First-principles data

ordered MgGe<sub>0.5</sub>Si<sub>0.5</sub>As<sub>2</sub> (I-4, No. 82) | HSE06 | hole mass (harmonic mean over directions): 0.247 m_e
Zr4O4Te3S (I4mm) | TASK (remark: doubtful) | hole mass (harmonic mean over directions): 0.397 m_e
ordered In<sub>0.25</sub>Ga<sub>0.75</sub>P<sub>0.5</sub>Sb<sub>0.5</sub> (C2, No. 5) | r2SCAN | hole mass (harmonic mean over directions): 0.132 m_e | shear modulus (Hill average): 39.47 GPa | Young's modulus (Hill average): 98.35 GPa | Poisson's ratio (Hill average): 0.246 | Vickers hardness (empirical estimate): 5.960 GPa | longitudinal speed of sound in a polycrystal: 4.781 km/s
CsRbK4O2Cl2 (P4/m) | r²SCAN-L (remark: doubtful) | hole mass (harmonic mean over directions): 1.002 m_e
Rb2CdCl2Br2 (I4/mmm) | BEEF-vdW (remark: doubtful) | hole mass (harmonic mean over directions): 5.755 m_e
Mg<sub>5</sub>Zn<sub>7</sub>Ge<sub>6</sub>O<sub>24</sub> (P1, No. 1) | r2SCAN (remark: doubtful) | hole mass (harmonic mean over directions): 4.426 m_e
ordered Cs<sub>0.5</sub>Rb<sub>0.5</sub>LiMoO<sub>4</sub> (P3, No. 143) | r2SCAN (remark: doubtful) | hole mass (harmonic mean over directions): 5.883 m_e
Rb<sub>2</sub>SrZn<sub>2</sub>SeS<sub>3</sub> (Cm, No. 8) | LDA (remark: doubtful) | hole mass (harmonic mean over directions): 0.927 m_e
HgHI (P1, No. 1) | PBEsol+D3 (remark: doubtful) | hole mass (harmonic mean over directions): 3.476 m_e
Zr<sub>3</sub>Pd<sub>4</sub>Sb<sub>2</sub>As<sub>2</sub> (I-42m, No. 121) | r2SCAN | hole mass (harmonic mean over directions): 0.402 m_e
PoHgSe<sub>2</sub> (C2/m, No. 12), freestanding sheet, 2 layers | rVV10 | hole mass (harmonic mean over directions): 0.378 m_e
CdAt2 (R-3m), sheet, 1 layer | MGGAC | hole mass (harmonic mean over directions): 0.567 m_e
KRbZrCl<sub>4</sub>Br<sub>2</sub> (I-4, No. 82) | PBEsol (remark: doubtful) | hole mass (harmonic mean over directions): 2.072 m_e
NaAgTa2N4 (I-4) | PBEsol | hole mass (harmonic mean over directions): 1.098 m_e | shear modulus (Hill average): 35.18 GPa | Young's modulus (Hill average): 94.26 GPa | highest zone-centre vibration of the computed cell: 944.6 cm⁻¹ | energy of mixing from NaTaN2 and AgTaN2 in the I-42d structure: 2.415 meV/atom | Poisson's ratio (Hill average): 0.340
B<sub>6</sub>Sb (R-3m, No. 166) | r2SCAN | hole mass (harmonic mean over directions): 0.494 m_e
SnPbSb<sub>2</sub>O<sub>4</sub>Cl<sub>2</sub> (Amm2, No. 38) | PBEsol | hole mass (harmonic mean over directions): 1.039 m_e | shear modulus (Hill average): 27.22 GPa | Young's modulus (Hill average): 70.54 GPa | highest zone-centre vibration of the computed cell: 554.0 cm⁻¹ | Poisson's ratio (Hill average): 0.296 | longitudinal speed of sound in a polycrystal: 3.803 km/s
orthorhombic perovskite MgTiO3 (Pnma) | optPBE-vdW | hole mass (harmonic mean over directions): 0.736 m_e
ordered Hg<sub>0.25</sub>Zn<sub>0.75</sub>Te (Pmm2, No. 25) | PBEsol | hole mass (harmonic mean over directions): 0.136 m_e | shear modulus (Hill average): 21.25 GPa | Young's modulus (Hill average): 55.62 GPa | Poisson's ratio (Hill average): 0.309 | longitudinal speed of sound in a polycrystal: 3.458 km/s | transverse speed of sound in a polycrystal: 1.819 km/s
VNICl<sub>3</sub> (P-1, No. 2) | rVV10 (remark: doubtful) | hole mass (harmonic mean over directions): 1.959 m_e
Ga2SSeTe (Cm) | MS1 | hole mass (harmonic mean over directions): 0.663 m_e
SrPb<sub>3</sub>Zr<sub>4</sub>Se<sub>12</sub> (strontium lead zirconium selenide) (Pm, No. 6) | PBEsol | hole mass (harmonic mean over directions): 0.464 m_e
ordered Sn<sub>0.5</sub>Ge<sub>0.5</sub>Se<sub>0.5</sub>Te<sub>0.5</sub> (R3m, No. 160) | r2SCAN (remark: doubtful: the gap is so narrow that the bands may be inverted) | hole mass (harmonic mean over directions): 0.077 m_e
Zn2Si2PSb3 (C2) | HSE06 | hole mass (harmonic mean over directions): 0.172 m_e
ordered Mg<sub>0.75</sub>Zn<sub>0.125</sub>Hg<sub>0.125</sub>Se<sub>0.75</sub>Te<sub>0.25</sub> (Cm, No. 8) | r2SCAN | hole mass (harmonic mean over directions): 0.362 m_e | energy of mixing from Mg3ZnSe3Te and Mg3HgSe3Te in the Pm structure: 0.61 meV/atom